GaAl₃PAs₃ in P3m1, neutral P_Ga, 32 atoms per supercell by HISS → theoretical maximum bandgap in the neighbourhood of the Fermi energy 0.438 eV, theoretical electronic gap between occupied and empty levels 0.331 eV
BeZnHg₃Te₅ in Pm by DFT-PBEsol → mixing enthalpy with respect to R3m BeZn₄Te₅ and R3m BeHg₄Te₅ 7.444 meV atom⁻¹
Cu₆Zn₆In in C2/m, neutral V_Zn (site 3 of 3), vs. pure elements, 26 atoms/cell by r2SCAN+SOC (remark: doubtful: it includes the strain energy of another functional's geometry) → formation energy 1.0 eV
(101̄0) LaAg₃Sb₂ surface in P3̄m1, film 4.0 angstroms in thickness by HISS (remark: doubtful: it includes the strain energy of another functional's geometry) → surface energy γ 0.9 J/m2
Cs₃K₂AgSb₂ in R3̄m, Au_Ag, substituted fraction x = 1/4 by DFT-r2SCAN → a 6.262 Å, length of lattice vector c 29.47 Å, average distance from the dopant site to its 2 nearest neighbors 2.681 Å, per-atom volume change ΔV/V_0 -0.314 %
(001) LuBiO₄ surface in P2/c, film 8.1 angstroms in thickness by DFT-r2SCAN (remark: doubtful: it includes the strain energy of another functional's geometry) → surface energy γ 1.2 J/m2
GeBi4Te7 in P-3m1, Ru substituting for Ge, 1 in 4 by DFT-r2SCAN → theoretical maximum bandgap in the neighbourhood of the Fermi energy 0.594 eV, theoretical electronic gap between occupied and empty levels 0.594 eV [observed: undoped GeBi4Te7 (P-3m1): band gap = 0.21 eV (electrical resistivity)]
Be₂HgZnTeSe₃ in Cm by DFT-r2SCAN → orientationally averaged effective hole mass (harmonic average) 0.341 mₑ, mixing enthalpy with respect to P3m1 Be₂HgZnTe₄ and P3m1 Be₂HgZnSe₄ 33.77 meV atom⁻¹